DFT results

Compound & System & Functional & Remark & Calculated band gap (counting any defect levels) [eV] \\
\hline
AlN:Ca,Hf (8.33 and 8.33 cat%, respectively), layered hexagonal structure with the layers fixed flat & on a wurtzite-phase (0001) template at -2% epitaxial strain, single quasirandom Al$_{40}$Ca$_4$Hf$_4$N$_{48}$ supercell & r2SCAN+rVV10 & the same calculation in HSE06 missed its lab check & 2.43 \\